Simulation summary

1. rhombohedral RuAl$_{2}$B$_{6}$ (space group R-3m, #166), $\mathrm{V_{B}}$[0], 36-atom simulation cell: PBE density of states within about 0.4 eV of the Fermi level 0.249 states/eV per atom
2. W2MoSi4Ge2 (space group C2), (001) surface, 13.4 Å film: PBE mean distance to the nearest neighbour 2.520 Å, distance between the film's outermost nuclei 11.66 Å, shortest distance between two atoms 2.425 Å